Computed values

## In3Ga3AlP7 (R3m, no. 160)
PBE+D3(BJ) results
hole effective mass (harmonic mean over directions): 0.183 m_e